Calculated properties

ScPdZnSn (F-43m) / DFT (PBEsol) / compression modulus: 107 GPa
Hf2MoN3 (Immm) / DFT (PBEsol) / compression modulus: 300 GPa
ordered KCuSe0.75S0.25 (Imm2) / DFT (PBEsol) / compression modulus: 42 GPa
AgAl4Si (R-3m) / DFT (PBEsol) / compression modulus: 85 GPa
SiBiTe3 (P-31m) / rVV10 / compression modulus: 25 GPa
Y2CoSn3 (Cm) / DFT (PBEsol) / compression modulus: 82 GPa
PbSi3CGe3 (Amm2) / HISS / compression modulus: 82 GPa
LaInSiGe (P3m1) / HSE12 / compression modulus: 68 GPa
MnZnSi (P4/nmm) / DFT (PBEsol) (remark: not the ground state) / compression modulus: 140 GPa
In3Al3P5Sb (Cm) / DFT (PBEsol) / compression modulus: 70 GPa
HfPd6In (P4/mmm) / PET-OMat-S (machine-learned potential) / compression modulus: 154 GPa
Zn2Al2Se3Te2 (P-3m1) / PET-OMAD-S+D3(BJ) (machine-learned potential) / compression modulus: 46 GPa
HgBeZn2S4 (R3m) / PET-OMat-S (machine-learned potential) / compression modulus: 66 GPa
SrZnCdF6 (P312) / DFT (PBEsol) / compression modulus: 67 GPa
Ti4RuIrSi4 (C2/m) / HSE06 hybrid DFT / compression modulus: 196 GPa
ordered LaCo2Sb1.5As0.5 (Amm2) / DFT (PBEsol) / compression modulus: 111 GPa
Ti8Si5C (I-4) / PET-OMat-S (machine-learned potential) / compression modulus: 133 GPa
KAg3HfSe4 (P-43m) / PBEsol+SOC / compression modulus: 35 GPa
Ti3NbGa2N2 (P3m1) / DFT (PBEsol) / compression modulus: 177 GPa
PbMg4Te2Se3 (Cm) / r2SCAN meta-GGA / compression modulus: 36 GPa
Ti3VC2Si2 (Pm) / DFT (PBEsol) / compression modulus: 173 GPa
ScIn2N3 (P-3m1) / DFT (PBEsol) / compression modulus: 190 GPa
LaPt2CuSi2 (P-3m1) / MACE-MPA-0 (machine-learned potential) / compression modulus: 124 GPa
RbK2LuBr6 (R3) / DFT (PBEsol) / compression modulus: 14 GPa